Computed values

transition-state theory on rev-vdW-DF2//r2SCAN+rVV10 gives the reaction Hf(NMe2)4 → C8H23HfN4* + H* (by C-H scission; Hf(NMe2)4 = tetrakis(dimethylamido)hafnium) at a full inhibitor layer of pinacolborane (bound by HBpin → BC6H12O2* + ½ H2; 2.7 per nm²) on bare W(110) (1.48 nm² cell, gas at 10 Pa) (remark: not checked against measurements; with estimated vibrations) an Arrhenius activation energy for reaction from the adsorbed state (250 °C) of 2.17 eV, a log10[k(250 °C)/s⁻¹] for the adsorbed precursor state reacting of -12.4 and a log10 of the reaction probability per impingement at T = 250 °C of -26.2.